Calculated properties

LaNd3O6 [R-3, rhombohedral] / DFT-HSE06 (remark: 4f levels left out) / calculated band gap 5.02 eV